Calculated properties

Formula; System; Functional; Remark; Forward activation barrier from the adsorbed reactant [eV]; E_TS − E(gas-phase reactant) [eV]; Change in apparent activation energy relative to the clean surface, both measured from the gas phase [eV]
MoO2Br2* → MoOBr2* + O* on Mo(110) already carrying 7.1 × 10¹⁴ CH3/cm²; in-plane cell area 1.12 nm²; optB88-vdW//rev-vdW-DF2; the same calculation in rev-vdW-DF2 missed its lab check on clean surfaces' barriers; 0.94; -2.11; 2.92